Calculated properties

Calculations on Bi2Ni(TeO6)(SeO4)2 (space group P-31c) with r²SCAN+rVV10 yield a magnetic moment of 0.00 μB/atom.